Calculated properties

r²SCAN-D4/SMD//B3LYP-D4 with 12 explicit outer waters gives the formation of [Au(NH3)(H2O)3]³⁺ from [Au(H2O)4]³⁺ and NH3 in water with loss of H2O (remark: the same calculation in ωB97M-V/SMD missed its lab check; the method's mean absolute error on like measurements is 1.9 log units) a decadic logarithm of the complexation constant at 25 °C of 13.1.